Calculated properties

When gaseous SH(NEtMe)⁻ (doublet, in loosely held pieces, anion of: (ethylmethylamido)hydridosulfur) is calculated with ωB97X-D3(BJ), the zero-point energy is 3.092 eV.
When gaseous GeF4(thf)⁺ (doublet, in loosely held pieces, cation of: tetrafluoro(tetrahydrofuran)germanium) is calculated with ωB97X-D3(BJ), the zero-point energy is 3.408 eV.
We ran ωB97X-D3(BJ) on gaseous MoCp2H (name: bis(cyclopentadienyl)hydridomolybdenum) and found that its zero-point energy is 4.851 eV.
We ran ωB97X-D3(BJ) on gaseous MnCl(CO)⁻ (quartet, anion of: carbonylchloromanganese) (remark: the ion may have a lower form) and found that its zero-point energy is 0.223 eV, its min. harmonic vib. freq. is 76 1/cm and its highest normal-mode frequency (harmonic) is 1797 1/cm.
When gaseous YCl2(SH)⁻ (doublet, anion of: dichloro(sulfanyl)yttrium) is calculated with ωB97X-D3(BJ), the zero-point energy is 0.272 eV, the min. harmonic vib. freq. is 53 1/cm and the highest normal-mode frequency (harmonic) is 2720 1/cm.
We ran ωB97X-D3(BJ) on gaseous RhBr(CO)⁺ (doublet, cation of: bromo(carbonyl)rhodium) and found that its zero-point energy is 0.243 eV.
We ran ωB97X-D3(BJ) on gaseous GaHFCl (name: chlorofluorohydridogallium) and found that its zero-point energy is 0.279 eV.
When gaseous Zr(NH2)2(NMe2)2 (name: diamidobis(dimethylamido)zirconium) is calculated with ωB97X-D3(BJ), the zero-point energy is 5.779 eV.
When gaseous GaH2(NEtMe) (name: (ethylmethylamido)dihydridogallium) is calculated with ωB97X-D3(BJ), the zero-point energy is 3.402 eV.
We ran ωB97X-D3(BJ) on gaseous Ga(allyl)Me2 (name: (allyl)dimethylgallium) and found that its zero-point energy is 3.861 eV.
We ran ωB97X-D3(BJ) on gaseous GeCl3(OSiMe3)⁻ (doublet, anion of: trichloro(trimethylsiloxy)germane) and found that its zero-point energy is 3.244 eV.
When gaseous LaMe⁺ (doublet, cation of: methyllanthanum) is calculated with ωB97X-D3(BJ), the zero-point energy is 0.861 eV and the highest normal-mode frequency (harmonic) is 3100 1/cm.
We ran ωB97X-D3(BJ) on gaseous BClI2 (name: chlorodiiodoborane) and found that its zero-point energy is 0.164 eV.
When gaseous Pb(OH)⁺ (singlet, cation of: hydroxolead) is calculated with ωB97X-D3(BJ), the zero-point energy is 0.301 eV.
When gaseous SnCl4(SMe2) (name: tetrachloro(dimethyl sulfide)tin) is calculated with ωB97X-D3(BJ), the zero-point energy is 2.276 eV.
We ran ωB97X-D3(BJ) on gaseous Y(MeCp)⁺ (doublet, cation of: (methylcyclopentadienyl)yttrium) and found that its zero-point energy is 3.061 eV.
We ran ωB97X-D3(BJ) on gaseous PMe2⁺ (singlet, cation of: dimethylphosphorus) and found that its zero-point energy is 1.976 eV.
When gaseous GeS⁻ (doublet, anion of: germanium monosulfide) is calculated with ωB97X-D3(BJ), the zero-point energy is 0.031 eV and the harmonic vibrational wavenumber is 508 1/cm.
We ran ωB97X-D3(BJ) on gaseous SiH2Et⁺ (singlet, cation of: ethyldihydridosilicon) and found that its zero-point energy is 2.229 eV.
We ran ωB97X-D3(BJ) on gaseous MoCl3(NCMe)⁺ (triplet, cation of: (acetonitrile)trichloromolybdenum) and found that its zero-point energy is 1.405 eV.
When gaseous WO2⁻ (doublet, anion of: tungsten dioxide) is calculated with ωB97X-D3(BJ), the zero-point energy is 0.136 eV.
When gaseous V(O)Me3 (name: trimethyloxovanadium) is calculated with ωB97X-D3(BJ), the zero-point energy is 2.948 eV.
We ran ωB97X-D3(BJ) on gaseous H2O2⁻ (doublet, rearranged, anion of: hydrogen peroxide) and found that its zero-point energy is 0.576 eV.
We ran ωB97X-D3(BJ) on gaseous SiF2(NH2)⁻ (singlet, anion of: amidodifluorosilicon) and found that its zero-point energy is 0.819 eV, its min. harmonic vib. freq. is 168 1/cm and its highest normal-mode frequency (harmonic) is 3617 1/cm.
We ran ωB97X-D3(BJ) on gaseous NbO(NH2)⁻ (quartet, anion of: amidooxoniobium) (remark: a ground state's spin is unsure) and found that its zero-point energy is 0.705 eV, its min. harmonic vib. freq. is 166 1/cm and its highest normal-mode frequency (harmonic) is 3637 1/cm.
When gaseous C2F5Cl⁺ (doublet, cation of: chloropentafluoroethane) is calculated with ωB97X-D3(BJ), the zero-point energy is 0.732 eV, the min. harmonic vib. freq. is 47 1/cm and the highest normal-mode frequency (harmonic) is 1477 1/cm.
We ran ωB97X-D3(BJ) on gaseous Ni(CO)2(thf) (name: dicarbonyl(tetrahydrofuran)nickel) and found that its zero-point energy is 3.678 eV.
We ran ωB97X-D3(BJ) on gaseous Si(vinyl)F2⁻ (singlet, anion of: difluoro(vinyl)silicon) and found that its zero-point energy is 1.262 eV, its min. harmonic vib. freq. is 48 1/cm and its highest normal-mode frequency (harmonic) is 3156 1/cm.
We ran ωB97X-D3(BJ) on gaseous ZrCl3(O2CH)⁻ (doublet, anion of: trichloro(formato)zirconium) and found that its zero-point energy is 0.726 eV, its min. harmonic vib. freq. is 54 1/cm and its highest normal-mode frequency (harmonic) is 3035 1/cm.
We ran ωB97X-D3(BJ) on gaseous ZrCp2Cl2⁻ (doublet, anion of: dichlorobis(cyclopentadienyl)zirconium) and found that its zero-point energy is 4.662 eV.
We ran ωB97X-D3(BJ) on gaseous BH3(AsH3)⁻ (doublet, in loosely held pieces, anion of: (arsine)trihydridoboron) and found that its zero-point energy is 1.315 eV, its min. harmonic vib. freq. is 30 1/cm and its highest normal-mode frequency (harmonic) is 2352 1/cm.
We ran ωB97X-D3(BJ) on gaseous CoHF⁺ (triplet, cation of: fluorohydridocobalt) and found that its zero-point energy is 0.179 eV.